Calculated properties

bixbyite In2O3 [Ia-3, cubic], Cu interstitial (Cu(i))
functional: HSE
d_min(Cu–O), q = +3: 2.03 Å
d_min(Cu–O), q = +2: 2.04 Å
d_min(Cu–O), q = +1: 1.91 Å

cubic Sc2O3 [Ia-3], interstitial Cu
functional: r²SCAN
remark: the guest may have taken a host atom's site
d_min(Cu–O), q = -1: 1.96 Å

monoclinic HfO2 [P21/c], interstitial Cu
functional: DD-RSH-CAM
d_min(Cu–O), q = +3: 1.78 Å
d_min(Cu–O), q = +2: 1.89 Å
d_min(Cu–O), q = +1: 1.91 Å
d_min(Cu–O), q = -1: 1.95 Å

B-Ta2O5, Cu interstitial (Cu(i))
functional: DD-RSH-CAM
d_min(Cu–O), q = +3: 1.89 Å
d_min(Cu–O), q = +2: 1.92 Å
d_min(Cu–O), q = +1: 1.95 Å